Calculated properties

crystal  space group  system  method  remark  result
4H-tin disulfide  -  Nb dopant on a Sn site  r2SCAN+rVV10 with HSE06 band edges  -  transition level below conduction band (0/-1) 0.26 eV
tetragonal CuZn₂AlS₄  #121  -  GW (G0W0@r2SCAN)  -  computed least direct gap 3.31 eV; computed band gap with spin-orbit coupling 3.30 eV; computed least direct gap with spin-orbit coupling 3.30 eV
monoclinic Cr₂IrTe₆  #12  -  r2SCAN+rVV10  -  quadrupole coupling size (Ir) 69.4 MHz; highest NQR line (Ir) 37.0 MHz
orthorhombic CaAu₂GeSe₄  #23  -  r2SCAN+rVV10  -  quadrupole coupling size (Au) 565 MHz; highest NQR line (Au) 283 MHz; field gradient's asymmetry (Ge) 0.84
tetragonal FeNiAl₂  #123  -  r²SCAN  -  lowest plasmon 18.51 eV
CdSO4  Cmcm  at 300 K  r²SCAN  -  median lifetime (heat carriers along the best direction) 3.2 ps
tetragonal Ca₃SnTe₄  #123  -  r2SCAN + spin-orbit coupling  The undoped crystal's own electrons and holes change the coefficient by 10 μV/K or more up to 10¹⁸ per cm³ at 900 K, and the second set's often at heavier doping and lower temperature too. Those values hang on the gap, and on giving electrons and holes the same relaxation time. r2SCAN usually makes a gap too narrow. HSE06 gives these bands a gap of 0.86 eV  undoped carriers of each sign (300 K) 2e+13 per cm³
Cs2GdYS4  P-3m1  -  r2SCAN + spin-orbit coupling  -  magnetic anisotropy constant 0.013 MJ/m³; magnetic anisotropy energy 0.019 meV per magnetic atom
CaAuGa  Imm2  197Au Mössbauer spectrum  r²SCAN  -  quadrupole splitting (Au) 3.11 mm/s; field gradient Vzz (Au) 29.1 ×10²¹ V/m²; field gradient's asymmetry (Au) 0.23
rhombohedral perovskite lanthanum aluminate  -  N dopant on an O site paired with a missing O atom  HSE06  N_O–v_O(+6) may not be converged  binding energy (positive if they attract) (Fermi level at the valence band's top) -0.49 eV
triclinic C₁₃H₉AuCl₃N  #2  -  r2SCAN+rVV10  -  quadrupole coupling size (Au) 163 MHz; highest NQR line (Au) 86.1 MHz
orthorhombic InAlS₃  #36  -  r2SCAN+rVV10 and r2SCAN  -  hole polaron mass 1.7 m_e